| Crystal | Symmetry | Theory | Magnetic moment [μB/atom] |
|---|---|---|---|
| KCu2NbS4 | Ama2, #40 | r2SCAN | 0.00 |
| Rh8Zn | I4/mmm, #139 | r2SCAN | 0.44 |
| VO(SO4) (vanadyl sulfate) | Cc, #9 | r²SCAN+U | 0.00 |
| K2CrSnF6 | I4/mmm, #139 | r²SCAN+U | 0.00 |
| Ra2AcBiO6 | Fm-3m, #225 | r2SCAN | 0.00 |
| CuSO4 (copper sulfate) | Cmcm, #63 | r2SCAN | 0.00 |
| Li4Ge7O16 | R-3m, #166 | r2SCAN | 0.00 |
| LiRuAs | P4/nmm, #129 | r2SCAN | 0.00 |
| Sc5Ga3 | Pbam, #55 | r2SCAN | 0.00 |
| Rb2MnICl3 | I4mm | r²SCAN+U | 0.00 |
| Rb7Mn8F23 | Amm2, #38 | PBE0 | 0.00 |
| RbSbO2 | C2/c | r²SCAN+rVV10 | 0.00 |
| La2SnTe3 | P-4m2, #115 | r²SCAN+rVV10 | 0.00 |
| CaCl2-type calcium bromide | Pnnm, #58 | PBE | 0.00 |
| Ba2Bi2Te | Fmmm, #69 | PBE | 0.00 |
| TaRuSi | Ima2, #46 | r2SCAN | 0.00 |